Computed values

K2TeBr4I2 (C2/m) by SCAN (remark: doubtful: it includes the strain energy of another functional's geometry) → formation energy -1.2 eV per atom
Cs3Li2I5 (Imm2) by DFT-PBEsol → formation energy -1.6 eV per atom